DFT results

trigonal Y₆AuTe₅(011̄4) surface (P3̄m1)
functional: RPBE
RPBE adsorption energy of H: -0.26 eV

SrPdSe (Cmcm)
functional: r2SCAN
mass density: 6.16 g/cc
cohesive energy Ec: 4.14 eV per atom

orthorhombic CmC₆ (Cmcm)
functional: r2SCAN
G: 63 GPa
Young's modulus of elasticity: 164 GPa

Hg7Si12O24 (P6/mmm), (10-11) surface
functional: r2SCAN
remark: perhaps lowered by a distortion
γ_surf: 1.20 J/m2